Computed values

HfNBr<sub>3</sub>(a) → HfNBr<sub>2</sub>(a) + Br(a) on HfN(100)-Hf/N by rev-vdW-DF2 => r(Hf···Br) of the scissile bond in the transition structure 4.38 Å, TS imaginary mode frequency with a frozen slab (absolute value) 13 cm⁻¹, net Bader charge on the adsorbate in the activated complex -1.48 e, zero-point energy correction to the forward activation energy -0.01 eV